Calculated properties

crystal, system, theory, remark, enthalpy at 298 K relative to the separated reactants [kJ/mol]
reactant complex of the gas-phase protolysis Ru(acac)2(CO)2 + CH3CH(CH3)OH → Ru(CH3CH(CH3)O)(acac)(CO)2 + Hacac, "singlet; Hacac: acetylacetone (enol), acac: acetylacetonate", r2SCAN-D4//ωB97X-D3(BJ), not checked against measurements, -32.6